formula, symmetry, method, result
Cs2AgNdI6, "P-3m1, no. 164", r2SCAN+rVV10, hole mass (in the ab plane) 1.3 m_e; hole mass (along c) 4.0 m_e
ScCoC, "C2/m, no. 12", r2SCAN meta-GGA, states at the Fermi level 0.36 per eV per atom
Tl2Ca(SeO3)2, "C2/m, no. 12", r2SCAN+rVV10, "electrons per atom (filled shells, Tl 6s) 1.8; band centre from the valence band top (filled shells, Tl 6s) -3.08 eV; electrons per atom (filled shells, Tl 6p) 0.7; band centre from the valence band top (filled shells, Tl 6p) -2.85 eV; electrons per atom (filled shells, Se 4p) 2.1; band centre from the valence band top (filled shells, Se 4p) -5.01 eV"
RuCuZn6, "Cmmm, no. 65", r2SCAN meta-GGA, interband ε2 (3 eV) 20; interband ε2 (5 eV) 10
La2PN, "P2/c, no. 13", r2SCAN meta-GGA, electron density of states mass 1.0 m_e; effective density of conduction states at 300 K 2.5e+19 per cm³; distance to the next conduction band 0.13 eV; hole mass 0.58 m_e; hole density of states mass 0.86 m_e; effective density of valence states at 300 K 2e+19 per cm³
La5PtAg2, Pbam, r2SCAN meta-GGA, plasma frequency 2.11 eV; rms Fermi velocity 2.11 ×10⁵ m/s; resistivity times mean free path 25.2 ×10⁻¹⁶ Ω m²; lowest plasma frequency 1.51 eV; highest plasma frequency 2.50 eV; resistivity times mean free path along best axis 18.2 ×10⁻¹⁶ Ω m²
MgZrPtAu, F-43m, r2SCAN meta-GGA, states at Fermi level with spin-orbit coupling 0.53 per eV per atom
NaCuMgF6, P312, r2SCAN meta-GGA, mean Bader charge (Na) 0.92 e; mean Bader charge (Cu) 1.75 e; mean Bader charge (Mg) 1.79 e; mean Bader charge (F) -0.74 e
RbBaCrO4, "Pnma, no. 62", r2SCAN+U, site moments (Cr) 0.77 μB
GaGeSe, R-3m, HSE06 hybrid DFT, theoretical band gap 1.02 eV
HgBr2·H2O, "Cmc21, no. 36", r2SCAN+rVV10, electron density of states mass 0.56 m_e; effective density of conduction states at 300 K 1e+19 per cm³; distance to the next conduction band 0.77 eV; hole mass 2.1 m_e; hole density of states mass 3.0 m_e; effective density of valence states at 300 K 1.3e+20 per cm³
K3Ac2InS6, C2/m, r2SCAN+rVV10, electron density of states mass 0.74 m_e; effective density of conduction states at 300 K 1.6e+19 per cm³; distance to the next conduction band 1.13 eV; hole mass 4.3 m_e; hole density of states mass 6.5 m_e; effective density of valence states at 300 K 4.2e+20 per cm³